When N in place of one Nb atom 3.3 Å below the Si-terminated NbSi2(10-12) surface (N relaxes off the site) is calculated with rev-vdW-DF2, the N z-coordinate relative to the top atoms of the clean slab (positive towards vacuum) is -2.52 Å, the N displacement from the ideal lattice site is 1.41 Å, the shortest N–Si distance is 1.81 Å, the N Bader charge is -2.11 e and the largest atomic displacement in the host lattice is 0.81 Å.
When an O atom (of a hydroxyl; neighbours Ga at 2.00 Å (which has 5 O), In at 2.28 Å (5 O); H at 0.982 Å; 0.98 Å from the defect) at interstitial H (charge +1; as a hydroxyl; nearest metals Ga at 2.4 Å, In at 2.6 Å, Ga at 2.8 Å, Ga at 2.9 Å and Zn at 3.0 Å) in amorphous InGaZnO4 (a-InGaZnO4) is calculated with r2SCAN (remark: such values missed their lab check; a learned potential made the glass; includes a lasting rearrangement of the glass), the C_Q (e²qQ/h) of ¹⁷O is 6.63 MHz and the quadrupolar asymmetry is 0.73.
When an extra K atom in fluorosilicate glass (SiOF) with 7% F (charge +1, Fermi level at mid-gap, mean over cells' lowest sites) is calculated with PBEsol on r2SCAN geometries (remark: not checked against measurements; the glass is a bond-switching model), the insertion energy relative to bulk K is -2.32 eV and the insertion energy relative to an isolated K atom is -3.24 eV.
When the gas-phase ion-pair formation e⁻ + Hf(NMe2)4 → Hf(NMe2)3⁺ + NMe2⁻ + e⁻ is calculated with PBE0-D3(BJ)//ωB97X-D3(BJ) (remark: not checked against measurements), the thermochemical onset at 0 K is 8.79 eV.
We ran LDA on a 4-layer stack of H-MoTe2 in AbA BcB CbC AcA stacking (stacking order: bottom → top, anions: uppercase) (remark: not checked against measurements) and found that its van der Waals gap between the facing atomic planes of layers 1 and 2 from the bottom is 3.335 Å, its van der Waals gap between the facing atomic planes of layers 2 and 3 from the bottom is 3.289 Å and its van der Waals gap between the facing atomic planes of layers 3 and 4 from the bottom is 3.335 Å.
We ran transition-state theory on ωB97M-V//r2SCAN+rVV10 on the reaction OH* + BuCCH → C6H9* + H2O (BuCCH = 1-hexyne) on methylated amorphous SiO2 with 2.8 Si-CH3/nm² and 1.4 OH/nm² (model of SiOCH) (cell footprint 1.45 nm², gas pressure set to 10 Pa) (remark: r2SCAN+rVV10 missed its lab check on sticking probabilities; one patch of a glass that a learned potential made; the slab may have a lower form; with estimated vibrations) and found that its common logarithm of the forward reaction rate coefficient (per second, from the adsorbed state) at 250 °C is -11.9.
When the gas-phase insertion Ti(N(CH3)2)2Cl2 + SiH2 → Ti(N(CH3)2)2(SiH2Cl)Cl is calculated with r2SCAN-D4//ωB97X-D3(BJ) (remark: the same calculation in ωB97M-V missed its lab check on transition metals' reaction enthalpies), the ΔH_r(T = 298 K) is -161.7 kJ mol⁻¹.
When a lone Ir atom on free-standing graphene with a V3 trivacancy (at the site where it adsorbs) is calculated with r2SCAN+rVV10 (remark: the spin state depends on the k-mesh), the Ir magnetic moment (Hirshfeld) is 0.00 μB and the spin moment of the whole cell (N↑ − N↓) is 0 μB.
We ran PBEsol on a molybdenum substitutional in gold and found that its local magnetic moment on the solute atom is 1.6 μB and its total magnetization change on defect formation is 2.5 μB.
When the gas-phase fragmentation of InBr2⁺ to Br⁺ and neutral InBr is calculated with ωB97M-V//ωB97X-D3(BJ) (remark: not checked against measurements), the dissociation energy at 0 K is 5.30 eV.
When CH2CC(ads) → CHCC(ads) + H(ads) on Si-terminated Mo5Si3(110) is calculated with optB88-vdW//rev-vdW-DF2 (remark: the same calculation in rev-vdW-DF2 missed its lab check), the activation barrier relative to the adsorbed reactant is 1.10 eV.
When a Cl atom (bonded to 3 Rh of the surface) of reacted SiMe2Cl2 (split into C2H6ClSi (on Rh) and Cl (on Rh)) on bare Rh(111) (coverage 1.01 per nm²) is calculated with RPBE ΔSCF on r2SCAN+rVV10 geometries (remark: its lab check passed, but had no case like this; other products may be lower), the binding energy E_b of the chlorine 2p3/2 level with respect to the Fermi energy after calibration to one experimental line is 198.72 eV.
When an O atom (bonded to 1 In and 3 Zn; 3.57 Å from the defect) at an O vacancy (charge +2; the missing O was bonded to 1 Ga and 3 Zn; nearest metals Ga at 2.1 Å, Zn at 2.2 Å, Zn at 2.3 Å, Zn at 2.7 Å and Zn at 3.2 Å) in amorphous In-Ga-Zn oxide (In:Ga:Zn = 2:1:2) is calculated with LAK on r2SCAN geometries (remark: such values missed their lab check; a learned potential made the glass; includes a lasting rearrangement of the glass), the C_Q (e²qQ/h) of ¹⁷O is -2.22 MHz.
When the gas-phase dissociative ionization e⁻ + HfCl3Br → HfCl3 + Br⁺ + 2 e⁻ is calculated with B2GP-PLYP-D3(BJ)//ωB97X-D3(BJ) (remark: not checked against measurements), the thermochemical onset at 0 K is 16.28 eV.
We ran HSE06 + transition-state theory with a kT/h prefactor on O vacancy in the vicinity of the a-InGaZn4O7/a-Al2O3 interface (1.4 Å into the amorphous InGaZn4O7 from interface 2, total charge +1, reaction: H in the O vacancy → the vacancy + H on a nearby anion) (remark: one path at one site in one model; not checked against measurements) and found that its log10(k_f/s⁻¹) with zero-point energy correction at 125 °C is -8.3 and its log10(k_f/s⁻¹) with zero-point energy correction at 400 °C is 0.6.
We ran transition-state theory on rev-vdW-DF2//r2SCAN+rVV10 on the reaction Si2H6(g) → SiH3* + SiH3* (dissociative adsorption) at two neighbouring top atoms (bare Si and bare Si) on otherwise H-covered Si(111) (1.15 nm² cell) (remark: r2SCAN+rVV10 missed its lab check on barriers) and found that its log10 r (r in s⁻¹ per free site), from the gas phase at 1 Torr and 400 °C is 0.8, its log10 r (r in s⁻¹ per free site), from the gas phase at 1 Torr and 600 °C is 1.3, its log10 r (r in s⁻¹ per free site), from the gas phase at 1 Torr and 800 °C is 1.6, its log10 r (r in s⁻¹ per free site), from the gas phase at 1 Torr and 1000 °C is 1.9, its log10 k (s⁻¹) for barrier crossing from the adsorbed state, 400 °C is 8.0 and its log10 k (s⁻¹) for barrier crossing from the adsorbed state, 600 °C is 8.9.
When a magnesium-for-hafnium substitution adjacent to a carbon-for-oxygen substitution in o-hafnium oxide in No. 29 (most stable configuration of each charge state) is calculated with r2SCAN (remark: not checked against measurements), the lowest principal value of the force dipole tensor at defect charge q = +2, Fermi level at the top of the valence band (positive when it dilates the crystal) is -1.3 eV, the median eigenvalue of P_ij for q = +2 and E_F = E_v (positive = lattice expansion) is 6.5 eV and the highest principal component of the elastic dipole tensor, P_max (charge state +2, Fermi level at the valence band maximum, positive for expansion of the host) is 11.7 eV.
We ran PBEsol + Boltzmann transport with a constant relaxation time on hexagonal Mg3Hg in No. 194 (relaxed using the r2SCAN functional) (remark: the same calculation in r2SCAN missed its lab check on Hall coefficients for a constant mean free path; a component's sign depends on the scattering that is assumed) and found that its low-field ordinary Hall constant at 295 K for a field applied along the a direction (positive if hole-like) is -3.21 ×10⁻¹⁰ m³/C, its ordinary weak-field Hall coefficient at 295 K with the field along the c axis (negative for electron-like carriers) is 1.70 ×10⁻¹⁰ m³/C and its ordinary Hall effect (OHE) coefficient averaged over orientations at 295 K (weak field, negative for electrons) is -1.57 ×10⁻¹⁰ m³/C.
We ran PBEsol ΔSCF on r2SCAN+rVV10 geometries on a surface Cu atom (bonded to 9 Cu, and to In of the adsorbate; level with the adsorbate-free surface's top heavy atom; one of 3 alike) beside reacted InMe3 (split into CH3In (on Cu) and 2 × CH3 (on Cu)) on clean Cu(111) (θ = 1.14 nm⁻²) (remark: its lab check passed, but had no case like this; other products may be lower) and found that its binding energy E_b of the copper 2p3/2 level with respect to the Fermi energy after calibration to one experimental line is 932.90 eV and its Cu 2p3/2 relative binding energy (substrate line set to zero) is 0.08 eV.
We ran rev-vdW-DF2//r2SCAN+rVV10 on the reaction [C3H9O3Si]* + Hf(NMe2)4 → NMe2* + [C3H9O3Si]Hf(NMe2)3* (Hf(NMe2)4 = tetrakis(dimethylamido)hafnium) at a full inhibitor layer of trimethoxy(phenyl)silane (bound by SiPh(OMe)3 → SiC9H13O3* + ½ H2; 1.3 per nm²) on clean W(110) (surface cell area 1.48 nm²) (remark: not checked against measurements; from a constrained structure, not a true saddle) and found that its apparent activation energy relative to the separated reactants is 0.39 eV and its reaction barrier from the adsorbed state is 1.32 eV.
When an arsenic-for-aluminum substitution in sapphire (alumina) (charge -1, spin 1/2, about C3 symmetry, nucleus: Al with 6 O at 1.89 to 1.95 Å, 3.11 Å from the atom with the most spin) is calculated with r2SCAN on HSE06 geometries (remark: the isotropic part lacks core polarization), the isotropic hyperfine parameter a for ²⁷Al is -2.34 MHz and the b(²⁷Al) = (A_∥ − A_iso)/2 is 0.56 MHz.
When the gas-phase reaction GaH2(vinyl) → GaH3 + C2H2 is calculated with ωB97M-V//PBE0-D3(BJ) (remark: not checked against measurements), the H_TS − H_reactants at 298 K, single step is 203.9 kJ mol⁻¹, the Δ‡G (one step, 298 K, 1 bar) is 206 kJ mol⁻¹, the Δ‡G (one step, 500 K, 1 bar) is 207 kJ mol⁻¹ and the Δ‡G (one step, 700 K, 1 bar) is 208 kJ mol⁻¹.
We ran B3LYP-D4/C-PCM on the first transition state in the aqueous cleavage of the Si-Si bond of SiH(SiH3)(OH)-SiH3 (a cluster model of silicon) by water (3 further explicit waters, in pure water, associative path; at this point: Si-O forms and 2 H transfers) and found that its silicon–silicon separation along the bond to the leaving group is 2.361 Å, its abs(ν_imag) is 631 cm⁻¹, its forming Si–O bond distance is 1.849 Å and its ∠(forming bond, bond to LG) is 94 deg.
We ran optB88-vdW//rev-vdW-DF2 on the SiClCH3* → CH3* + SiCl* reaction on silicon-terminated IrSi(011) (axes b < a < c) (remark: not checked against measurements) and found that its ΔE_rxn (species adsorbed separately) is 0.16 eV.
When hydrogen interstitial (H_i) in a-In-Ga-Zn-O with In:Ga:Zn = 3:2:1 (174-atom model no. 3) is calculated with r2SCAN (remark: a learned potential made the glass; not checked against measurements), the site-averaged energy over all O sites above the lowest-energy form found, q = +1 is 0.88 eV and the σ(E) across all O sites at charge +1 is 0.32 eV.
When hexagonal HfPtGa in No. 190 (relaxed using the r2SCAN functional) is calculated with r2SCAN + Boltzmann transport with a constant mean free path (remark: not checked against measurements), the relative resistivity change in a transverse magnetic field (orbital effect, averaged over three axes, B times mean free path of 100 T nm) is 1.9 %, the relative resistivity change in a transverse magnetic field (orbital effect, averaged over three axes, B times mean free path of 1000 T nm) is 61 %, the three-axis-averaged longitudinal orbital magnetoresistance at Bλ = 100 T·nm is 0.84 % and the three-axis-averaged longitudinal orbital magnetoresistance at Bλ = 1000 T·nm is 22 %.
When HI on unpassivated TiN(100) (molecularly adsorbed at 0.86 per nm²) is calculated with vdW-DF2 (remark: the same calculation in r2SCAN+rVV10 missed its lab check; the program warned about an electronic state; at best metastable, as a reacted form is lower in r2SCAN+rVV10), the adsorbate binding energy E_b (more negative = stronger binding) is -0.31 eV.
When CCHCHCH(C)O/Ru(10-11) is calculated with rev-vdW-DF2, the closest C(ads)–Ru(surf) contact is 2.08 Å, the closest O(ads)–Ru(surf) contact is 2.12 Å, the maximum C–C bond distance in the adsorbate is 1.54 Å, the maximum C-H bond length within the adsorbate is 1.10 Å and the intramolecular C–O bond length of the adsorbed species is 1.50 Å.
When the Al(111)/wz-Al0.67Sc0.33N(0001)/Al(111) heterostructure under short-circuit conditions (8 cation planes thick, ordered alloy with zigzag chains of the rarer cation, fcc Al strained to fit the film, abrupt single-domain model, with 1 N added for each outermost cation at its top interface, at the bottom electrode) is calculated with PBEsol with a finer k-mesh on r2SCAN+rVV10 geometries (remark: the same calculation in r2SCAN+rVV10 missed its lab check; an electrode reconstructed; a band edge is near the Fermi level in r2SCAN+rVV10, so carriers may spill into the film; includes any change in the interface's bonding), the change in the interfacial barrier E_C − E_F on ferroelectric switching (P away from minus toward the electrode) is -0.27 eV.
We ran LC-ωPBE-D3(BJ)/SMD//B3LYP-D4 on the aqueous Ge(SiH3)(OH)2-SiH3 + H2F3⁻ reaction (Ge–Si cleavage, SiGe cluster model) (1 M etchant, +3 explicit H2O, direct reaction, no adduct formed) (remark: this method missed its lab check; ωB97M-V's barriers for Ge and SiGe are far above those from measured etch rates) and found that its Gibbs free energy of activation ΔG‡ at 25 °C for the greatest climb from the reactants or any previously reached minimum is 155.4 kJ mol⁻¹ and its common logarithm of the transition-state theory (TST) rate per bond per second in 1 molar etchant at 25 °C is -14.4.
When SiCl4/PtSi(011), Si-terminated, axes b < a < c is calculated with detailed balance with unit sticking on rev-vdW-DF2 (remark: this method missed its lab check on binding energies), the log10 of the desorption rate constant in s⁻¹ at 200 °C is 12.2, the log10 of the desorption rate constant in s⁻¹ at 300 °C is 12.7 and the log10 of the desorption rate constant in s⁻¹ at 400 °C is 13.0.
When Ti migration by the vacancy mechanism in WSi2 in I4/mmm (on W's site, paired with a vacancy of W) is calculated with RPBE on r2SCAN geometries (remark: the same calculation in r2SCAN missed its lab check; may not be converged with the cell's size; an upper bound), the activation energy of diffusion at a fixed vacancy concentration is 6.35 eV.